{"formula": "C7H8N4Te", "sg": "P2_1, No. 4", "case": "-1% biaxial strain parallel to (010)", "xc": "LAK", "remark": "doubtful", "electron effective mass m* [m0]": 4.91}
{"formula": "Ta3Ti2W3", "sg": "Immm", "case": "+0.8% uniaxial strain along [001]", "xc": "r2SCAN", "volume [Å³/atom]": 16.9}
{"formula": "Cu2Zn3Ga3", "sg": "R32", "xc": "HSE06", "volume [Å³/atom]": 15.0}
{"formula": "C32H34N2O2S2", "sg": "P-1", "xc": "mTASK", "remark": "doubtful", "hole effective mass mh* harmonically averaged over directions [m0]": 5.877}